DFT results

Calculations on a Ga atom (bonded to 5 O; to 6 O without the defect; 2.15 Å from the defect) at an O vacancy (charge +2; the missing O was bonded to 3 Ga; nearest metals Ga at 2.2 Å, Ga at 2.4 Å, Ga at 2.5 Å, Ga at 2.5 Å and Ga at 2.8 Å) in non-crystalline Ga-Zn oxide of metal composition Ga:Zn = 5:1 with r2SCAN meta-GGA (remark: not checked against measurements; a learned potential made the glass; includes a lasting rearrangement of the glass; without the cell's charged background, about 0.2 eV higher per unit of positive charge; with the core hole its sign may differ) yield an initial-state Ga 1s binding energy relative to the average for gallium in the defect-free film of -0.15 eV and a change in the atom's initial-state Ga 1s binding energy on introducing the defect of 0.19 eV.